Calculated properties

* CsGaHfCl$_6$ (cesium gallium hafnium chloride) in P$\bar{3}$1c, trigonal: hybrid DFT (HSE06) calculated band-gap energy 4.2 eV
* FeSn$_3$P$_6$O$_{24}$ in R3, rhombohedral: r2SCAN+U calculated band-gap energy 0.3 eV
* Y3ScP4 in P2/c: hybrid DFT (HSE06) calculated band-gap energy 0.0 eV
* Fe$_{10}$O$_{11}$F$_9$ in P1, triclinic: hybrid DFT (HSE06) calculated band-gap energy 1.0 eV